Computed values

| Crystal | Space group | Theory | Result |
|---|---|---|---|
| orthorhombic HfZrCr<sub>4</sub> | No. 22 | r2SCAN | magnitude of the Zr quadrupole coupling constant 12.1 MHz; highest pure quadrupole resonance frequency of zirconium 3.54 MHz; EFG tensor eigenvalue V<sub>zz</sub> for Cr -1.67 ×10²¹ V/m²; Cr quadrupolar asymmetry parameter η<sub>Q</sub> 0.79; magnitude of the Cr quadrupole coupling constant 6.06 MHz; highest pure quadrupole resonance frequency of chromium 3.33 MHz |
| rhombohedral Mg<sub>2</sub>Hf<sub>2</sub>Rh<sub>3</sub> | No. 166 | r2SCAN | magnitude of the Hf quadrupole coupling constant 1671 MHz; highest pure quadrupole resonance frequency of hafnium 358 MHz |
| monoclinic La<sub>4</sub>BiSbTe<sub>2</sub> | No. 10 | r2SCAN+rVV10 | magnitude of the Sb quadrupole coupling constant 20.2 MHz; highest pure quadrupole resonance frequency of antimony 6.05 MHz |
| tetragonal Zn<sub>2</sub>InAl<sub>2</sub> | No. 139 | r2SCAN | magnitude of the In quadrupole coupling constant 29.9 MHz; highest pure quadrupole resonance frequency of indium 4.98 MHz; EFG tensor eigenvalue V<sub>zz</sub> for Al 0.67 ×10²¹ V/m²; Al quadrupolar asymmetry parameter η<sub>Q</sub> 0.00; magnitude of the Al quadrupole coupling constant 2.38 MHz; highest pure quadrupole resonance frequency of aluminum 0.715 MHz |
| tetragonal Y<sub>3</sub>Ni<sub>2</sub>Zn | No. 123 | r2SCAN | magnitude of the Zn quadrupole coupling constant 2.21 MHz; highest pure quadrupole resonance frequency of zinc 0.664 MHz |
| hexagonal Ba<sub>2</sub>(NO<sub>3</sub>)(OH)<sub>3</sub> | No. 189 | r2SCAN | magnitude of the N quadrupole coupling constant 0.188 MHz; highest pure quadrupole resonance frequency of nitrogen 0.141 MHz; EFG tensor eigenvalue V<sub>zz</sub> for H 4.56 ×10²¹ V/m²; H quadrupolar asymmetry parameter η<sub>Q</sub> 0.00; magnitude of the H quadrupole coupling constant 0.315 MHz; highest pure quadrupole resonance frequency of hydrogen 0.236 MHz |
| trigonal NiInGaF<sub>6</sub> | No. 149 | r2SCAN+U | magnitude of the In quadrupole coupling constant 56.8 MHz; highest pure quadrupole resonance frequency of indium 9.47 MHz; EFG tensor eigenvalue V<sub>zz</sub> for Ga 1.04 ×10²¹ V/m²; Ga quadrupolar asymmetry parameter η<sub>Q</sub> 0.00; magnitude of the Ga quadrupole coupling constant 4.30 MHz; highest pure quadrupole resonance frequency of gallium 2.15 MHz |
| Sr2Pt4Zn3Ga | P-4m2 | r2SCAN | magnitude of the Ga quadrupole coupling constant 0.890 MHz; highest pure quadrupole resonance frequency of gallium 0.445 MHz |
| triclinic C<sub>15</sub>H<sub>13</sub>Cl<sub>2</sub>CoN<sub>5</sub>S | No. 2 | r2SCAN+rVV10 | magnitude of the S quadrupole coupling constant 37.2 MHz; highest pure quadrupole resonance frequency of sulfur 18.8 MHz |
| tetragonal CaCrF<sub>4</sub> | No. 140 | r2SCAN+U | magnitude of the Cr quadrupole coupling constant 1.32 MHz; highest pure quadrupole resonance frequency of chromium 0.753 MHz; EFG tensor eigenvalue V<sub>zz</sub> for F 4.63 ×10²¹ V/m²; F quadrupolar asymmetry parameter η<sub>Q</sub> 0.50 |
| Ba2GaBiP | P21/m | r2SCAN+rVV10 | magnitude of the Bi quadrupole coupling constant 479 MHz; highest pure quadrupole resonance frequency of bismuth 73.1 MHz; EFG tensor eigenvalue V<sub>zz</sub> for P 4.57 ×10²¹ V/m²; P quadrupolar asymmetry parameter η<sub>Q</sub> 0.91 |
| tetragonal KAuS<sub>2</sub> | No. 127 | r2SCAN+rVV10 | magnitude of the S quadrupole coupling constant 28.8 MHz; highest pure quadrupole resonance frequency of sulfur 14.5 MHz |
| KLaPdO3 | C2/m | r2SCAN | magnitude of the La quadrupole coupling constant 27.3 MHz; highest pure quadrupole resonance frequency of lanthanum 5.26 MHz |
| hexagonal V<sub>2</sub>Co<sub>3</sub>Si | No. 194 | r2SCAN | magnitude of the Co quadrupole coupling constant 50.2 MHz; highest pure quadrupole resonance frequency of cobalt 10.6 MHz; EFG tensor eigenvalue V<sub>zz</sub> for Si -3.03 ×10²¹ V/m²; Si quadrupolar asymmetry parameter η<sub>Q</sub> 0.00 |
| monoclinic RbBiZnTe<sub>3</sub> | No. 11 | r2SCAN+rVV10 | magnitude of the Bi quadrupole coupling constant 64.3 MHz; highest pure quadrupole resonance frequency of bismuth 10.5 MHz; EFG tensor eigenvalue V<sub>zz</sub> for Zn -1.60 ×10²¹ V/m²; Zn quadrupolar asymmetry parameter η<sub>Q</sub> 0.19; magnitude of the Zn quadrupole coupling constant 4.72 MHz; highest pure quadrupole resonance frequency of zinc 1.41 MHz |
| tetragonal CaScPd<sub>6</sub> | No. 123 | r2SCAN | magnitude of the Sc quadrupole coupling constant 1.05 MHz; highest pure quadrupole resonance frequency of scandium 0.224 MHz |
| orthorhombic CsGd<sub>2</sub>Cu<sub>3</sub>S<sub>5</sub> | No. 63 | r2SCAN | magnitude of the Gd quadrupole coupling constant 103 MHz; highest pure quadrupole resonance frequency of gadolinium 58.6 MHz |
| triclinic LaMnN<sub>3</sub> | No. 2 | r2SCAN | magnitude of the Mn quadrupole coupling constant 47.0 MHz; highest pure quadrupole resonance frequency of manganese 13.8 MHz |
| MgZn | Cmcm | r2SCAN | magnitude of the Zn quadrupole coupling constant 14.3 MHz; highest pure quadrupole resonance frequency of zinc 4.13 MHz |
| CaCuAg | P21/c | r2SCAN | magnitude of the Cu quadrupole coupling constant 19.4 MHz; highest pure quadrupole resonance frequency of copper 10.7 MHz; EFG tensor eigenvalue V<sub>zz</sub> for Ag 6.43 ×10²¹ V/m²; Ag quadrupolar asymmetry parameter η<sub>Q</sub> 0.60 |
| LaCuGa2Al | I-4m2 | r2SCAN | magnitude of the Cu quadrupole coupling constant 12.0 MHz; highest pure quadrupole resonance frequency of copper 6.00 MHz; EFG tensor eigenvalue V<sub>zz</sub> for Ga 2.00 ×10²¹ V/m²; Ga quadrupolar asymmetry parameter η<sub>Q</sub> 0.25; magnitude of the Ga quadrupole coupling constant 8.28 MHz; highest pure quadrupole resonance frequency of gallium 4.18 MHz |
| orthorhombic TaMo | No. 65 | r2SCAN | magnitude of the Mo quadrupole coupling constant 0.881 MHz; highest pure quadrupole resonance frequency of molybdenum 0.258 MHz |
| tetragonal Ti<sub>10</sub>CrBi<sub>4</sub>Sb | No. 97 | r2SCAN | magnitude of the Bi quadrupole coupling constant 316 MHz; highest pure quadrupole resonance frequency of bismuth 50.4 MHz; EFG tensor eigenvalue V<sub>zz</sub> for Sb -3.46 ×10²¹ V/m²; Sb quadrupolar asymmetry parameter η<sub>Q</sub> 0.00; magnitude of the Sb quadrupole coupling constant 45.4 MHz; highest pure quadrupole resonance frequency of antimony 13.6 MHz |
| Ba2Mg2Bi2Sb | C2/m | r2SCAN+rVV10 | magnitude of the Mg quadrupole coupling constant 2.37 MHz; highest pure quadrupole resonance frequency of magnesium 0.655 MHz; EFG tensor eigenvalue V<sub>zz</sub> for Bi 43.4 ×10²¹ V/m²; Bi quadrupolar asymmetry parameter η<sub>Q</sub> 0.04; magnitude of the Bi quadrupole coupling constant 443 MHz; highest pure quadrupole resonance frequency of bismuth 73.8 MHz |